Calculated properties

compound & space group & functional & E_f [eV atom⁻¹] \\
\hline
Fe7O10 & C2/m & r2SCAN+U & -1.60 \\